PBEsol on HSE06 geometries gives Al-site Ag in AlN (charge -1, spin 1/2, about C3v symmetry, nucleus: Al with 4 N at 1.89 to 1.91 Å, 7.09 Å from the atom with the most spin) a quadrupole coupling eQVzz/h of ²⁷Al of 1.34 MHz and a net spin on the atom (in its Voronoi cell) of 0.005 electrons.
HSE06 predicts that an oxygen divacancy in θ-Al<sub>2</sub>O<sub>3</sub> in #12 (charge +1, spin 1/2, on the O site with 3 Al at a mean 1.83 Å and the O site with 3 Al at a mean 1.79 Å, about C1 symmetry, nucleus: Al with 5 O at 1.84 to 1.98 Å, 3.32 Å from the atom with the most spin) (remark: this charge is never the stable one) has a quadrupole coupling eQVzz/h of ²⁷Al of 8.56 MHz, a field-gradient asymmetry η of 0.28, a net spin on the atom (in its Voronoi cell) of 0.137 electrons, a net s spin on the atom (in its PAW sphere) of 0.009 electrons, a net p spin on the atom (in its PAW sphere) of 0.016 electrons and a net d spin on the atom (in its PAW sphere) of 0.007 electrons.